[DFT (r2SCAN)] amorphous In-Zn-O with In:Zn = 1:1, In atom (neighbours O at 2.15, 2.19, 2.21, 2.22, 2.36 and 2.40 Å; nearest metal In at 3.22 Å; 3.24 Å from the defect) at interstitial H (charge 0; as H on metal; nearest metals Zn at 1.7 Å, Zn at 1.9 Å, Zn at 2.5 Å, Zn at 3.1 Å and Zn at 3.1 Å) (remark: a learned potential made the glass; the structure isn't a minimum in HSE06; this form is never the stable one in HSE06): Ns↑ − Ns↓ in the atom's PAW sphere = -0.001 electrons, p component of the local spin magnetization in the PAW sphere = -0.001 electrons, net spin of d character in the atom's projector augmented-wave sphere = 0.000 electrons
[HSE06 on r²SCAN geometries] amorphous mixed oxide of indium, gallium and zinc in the atomic proportions 10:1:1, O atom (neighbours In at 2.07 Å (which has 5 O), In at 2.19 Å (5 O), In at 2.29 Å (5 O), In at 2.43 Å (6 O); 3.05 Å from the defect) at an O vacancy holding one H (charge -1; as H on metal; the missing O was bonded to 4 In; nearest metals In at 1.7 Å, In at 1.9 Å, In at 2.2 Å, In at 3.1 Å and In at 3.7 Å) (remark: such values missed their lab check; a learned potential made the glass; it may ionize in a larger cell; metals trap two of the electrons, and in HSE06 such forms are almost never as stable as charge +1): ¹⁷O C_Q = 2.92 MHz, EFG tensor asymmetry = 0.66
[hybrid DFT (HSE06)] NbNiB2 (Pnma), r2SCAN structure, axes b < a < c: ρλ along the a axis at constant λ = 16.0 ×10⁻¹⁶ Ω m², b-axis ρ₀λ figure of merit in the constant-mean-free-path approximation = 21.3 ×10⁻¹⁶ Ω m², ρ₀λ product along c (constant mean free path approximation) = 52.4 ×10⁻¹⁶ Ω m², ratio λ/⟨σ⟩ of mean free path to direction-averaged conductivity (constant λ) = 23.3 ×10⁻¹⁶ Ω m²
[DFT (r2SCAN)] Ir (#225), in shear on (110) along [1-10], other stresses relaxed (remark: past the first instability in r2SCAN): stored elastic energy under 31.5% shear deformation = 655.4 meV/atom
[r²SCAN with semicore states] amorphous Ga-Zn oxide (Ga:Zn = 1:5), O atom (bonded to 1 Ga and 3 Zn at 1.86 to 2.10 Å), defect-free, quenched sample 2 (remark: such values missed their lab check; a learned potential made the glass): ¹⁷O C_Q = -3.90 MHz
[r²SCAN+rVV10] a-WO3 surface (4.1 OH nm⁻²) representing the native oxide of tungsten, reaction [C2H3O2]* + Ru(tmm)(CO)3 → [C2H3O2]Ru(tmm)(CO)2* + CO (Ru(tmm)(CO)3 = tricarbonyl(trimethylenemethane)ruthenium) at a full inhibitor layer of acetic acid (bound by AcOH + OH* → C2H3O2* + H2O; 3.4 per nm²), 1.46 nm² cell (remark: an unconfirmed saddle; one patch of a glass that a learned potential made): net Bader charge of the reacting O atom at the TS = -1.21 e, net Bader charge of the reacting Ru atom at the TS = 0.89 e, net Bader charge of the reacting C atom at the TS = 1.16 e
[r²SCAN+rVV10] amorphous Al2O3 surface with an OH density of 7.2 nm⁻², reaction O-H* + Si3H8 → O-SiH2(SiH3)* + SiH4, 1.11 nm² cell (remark: one patch of a glass that a learned potential made; other bonds change too; the slab has a lower form): dTS(H–Si) of the bond formed in the reaction = 2.24 angstrom, dTS(Si–O) of the bond formed in the reaction = 1.75 angstrom, dTS(O–H) of the bond cleaved in the reaction = 1.01 angstrom, transition-state distance of the cleaved Si-Si bond = 2.86 angstrom, lower bound on the magnitude of the imaginary vibrational frequency at the transition state = 163 cm⁻¹
[transition-state theory on rev-vdW-DF2//r²SCAN+rVV10] clean (110) surface of tungsten, reaction [C6H13S]* + MoCl5 → Cl* + [C6H13S]MoCl4 at a full inhibitor layer of hexanethiol (bound by HexSH → C6H13S* + ½ H2; 6.1 per nm²), 1.48 nm² cell, gas at 10 Pa (remark: not checked against measurements; each molecule is taken to wait as the bound ion; from a constrained structure, not a true saddle; the adsorbed precursor is ionized, so this holds only at about one per cell; the final products' energy is unknown; the top may be a constrained point on the way into the layer; with estimated vibrations): log10 of the net turnover frequency in s⁻¹ at 250 °C, neglecting competing reactions = -31.9, log10 of the net turnover frequency in s⁻¹ at 400 °C, neglecting competing reactions = -25.0, log10 of the net turnover frequency in s⁻¹ at 550 °C, neglecting competing reactions = -20.6
[hybrid DFT (HSE06)] α-quartz SiO2, O–O complex (O_i–O_i), charge -1, spin 1/2, about C1 symmetry, nucleus: Si with 4 O at 1.61 to 1.62 Å, 2.92 Å from the atom with the most spin (remark: the isotropic part lacks core polarization): ²⁹Si isotropic hyperfine coupling constant = 1.19 MHz, silicon-29 dipolar hyperfine coupling constant (A∥ − A_iso)/2 = -0.58 MHz
[HSE06 on r²SCAN+rVV10 geometries] B_Al substitutional defect at the 180° DW on (21-30) in wz-AlN, an IDB* with a kink every 2½ cells, whose step moves those kinks, at +4% biaxial strain across the polar axis, charge 0, one defect per 83 Å² of wall (remark: not checked against measurements): energy barrier for the DW to step through the point defect, easy direction of motion = 0.680 eV, barrier to the wall stepping through the defect in the less favourable direction = 0.713 eV, overall activation energy for the domain wall to cross the defect, easier direction = 0.868 eV, largest overall uphill energy for the domain wall to get past the defect, harder of the two directions = 0.869 eV, activation energy for motion of an equal area of pristine domain wall = 0.654 eV
[one-shot HSE06 on r²SCAN+rVV10 orbitals and geometries] a free-standing (011) film of 8 cation layers cut from monoclinic (P21/c) ZrO2, with 1 × (O replaced by 2 F) on each face per 38 Å² cell (remark: not checked against measurements; the k-mesh can miss a band edge): Eea relative to the bulk conduction-band edge (mean of both sides) = 3.63 eV
[r²SCAN+rVV10] octafluorocyclobutane adsorbed on hydroxylated monoclinic HfO2(-111), with 2.3 terminal OH, 2.3 bridging OH and 2.3 H2O per nm², coverage 0.76 per nm², intact: shortest F_ads–Hf_surf bond distance = 2.69 angstrom, largest change in carbon-fluorine bond length on adsorption = 0.022 angstrom
[DFT (r2SCAN)] amorphous InGaZnO4 (cooled at 270 K/ps), Ga atom (bonded to 5 O at 1.87 to 2.21 Å), defect-free, quenched sample 4 (remark: such values missed their lab check; a learned potential made the glass): NQCC C_Q for Ga-71 = -24.1 MHz, EFG tensor asymmetry = 0.34
[scalar-relativistic ωB97M-V] isolated neutral Zn–Y atom pair, lowest electronic state found, classical scattering by the repulsive part of the potential, by centre-of-mass energy (remark: not checked against measurements): momentum-transfer cross section at 100 eV = 4.12 Å², momentum-transfer cross section at 300 eV = 2.51 Å², momentum-transfer cross section at 1000 eV = 1.39 Å², momentum-transfer cross section at 3000 eV = 0.739 Å²
[ωB97M-V//ωB97X-D3(BJ)] the gas-phase dissociation MoO2Cl(NEt2)⁻ → MoOCl(NEt2)⁻ + O (remark: not checked against measurements): dissociation energy at 0 K = 6.65 eV
[DFT (r2SCAN)] Au (#225), substitutional Mn on the Au site at the maximum of the generalized stacking fault energy (GSFE) curve for 1/6[11-2] slip on the (111) plane (remark: not checked against measurements): segregation energy at the site closest to the fault plane (negative = bound) = 0.049 eV, ΔE_seg (most favorable site near the fault, negative = segregation favored) = -0.003 eV, Δγ per 1% of sites (dilute random solution estimate) = 1.2 mJ/m²